## RhSbAs (P2$_{1}$/c), holes
r2SCAN + spin-orbit coupling results
remark: The undoped crystal's own electrons and holes change the coefficient by 10 μV/K or more up to 10¹⁹ per cm³ at 600 K and up to 10²⁰ at 900 K, and the second set's often at heavier doping and lower temperature too. Those values hang on the gap, and on giving electrons and holes the same relaxation time. r2SCAN usually makes a gap too narrow. HSE06 gives these bands a gap of 0.59 eV
maximum PF/τ at room temperature: 27 ×10¹⁰ W/(m K² s)
maximum PF/τ at 600 K: 65 ×10¹⁰ W/(m K² s)
maximum PF/τ at 900 K: 92 ×10¹⁰ W/(m K² s)

## Sn$_{2}$BaO$_{3}$ (Imma), holes
HSE06 + spin-orbit coupling results
maximum PF/τ at room temperature: 8.1 ×10¹⁰ W/(m K² s)
maximum PF/τ at 600 K: 20 ×10¹⁰ W/(m K² s)
maximum PF/τ at 900 K: 32 ×10¹⁰ W/(m K² s)

## strontium chlorate (Fdd2), electrons
HSE06 + spin-orbit coupling results
maximum PF/τ at room temperature: 9.9 ×10¹⁰ W/(m K² s)
maximum PF/τ at 600 K: 17 ×10¹⁰ W/(m K² s)
maximum PF/τ at 900 K: 18 ×10¹⁰ W/(m K² s)

## stannite-type CZGeSe, electrons
HSE06 + spin-orbit coupling results
maximum PF/τ at room temperature: 3.8 ×10¹⁰ W/(m K² s)
maximum PF/τ at 600 K: 12 ×10¹⁰ W/(m K² s)
maximum PF/τ at 900 K: 23 ×10¹⁰ W/(m K² s)

## Sr2CaTe3 (P-3m1), electrons
r2SCAN + spin-orbit coupling results
maximum PF/τ at room temperature: 10 ×10¹⁰ W/(m K² s)
maximum PF/τ at 600 K: 29 ×10¹⁰ W/(m K² s)
maximum PF/τ at 900 K: 51 ×10¹⁰ W/(m K² s)

## marcasite-type FeP2 (Pnnm), holes
r2SCAN + spin-orbit coupling results
remark: The undoped crystal's own electrons and holes change the coefficient by 10 μV/K or more up to 10¹⁹ per cm³ at 600 K and up to 10²⁰ at 900 K, and the second set's often at heavier doping and lower temperature too. Those values, of which some even have their sign reversed, hang on the gap, and on giving electrons and holes the same relaxation time. r2SCAN usually makes a gap too narrow. HSE06 gives these bands a gap of 1.54 eV
maximum PF/τ at room temperature: 28 ×10¹⁰ W/(m K² s)
maximum PF/τ at 600 K: 57 ×10¹⁰ W/(m K² s)
maximum PF/τ at 900 K: 69 ×10¹⁰ W/(m K² s)

## MgAs4 (P41212), electrons
r2SCAN + spin-orbit coupling results
remark: The undoped crystal's own electrons and holes change the coefficient by 10 μV/K or more up to 10¹⁸ per cm³ at 900 K, and the second set's often at heavier doping and lower temperature too. Those values hang on the gap, and on giving electrons and holes the same relaxation time. r2SCAN usually makes a gap too narrow. HSE06 gives these bands a gap of 1.45 eV
maximum PF/τ at room temperature: 8.0 ×10¹⁰ W/(m K² s)
maximum PF/τ at 600 K: 22 ×10¹⁰ W/(m K² s)
maximum PF/τ at 900 K: 43 ×10¹⁰ W/(m K² s)

## SrAs2O6 (P-31m), holes
r2SCAN + spin-orbit coupling results
remark: The holes are so heavy that they may hop rather than move in bands, which the calculation assumes
maximum PF/τ at room temperature: 23 ×10¹⁰ W/(m K² s)
maximum PF/τ at 600 K: 25 ×10¹⁰ W/(m K² s)
maximum PF/τ at 900 K: 24 ×10¹⁰ W/(m K² s)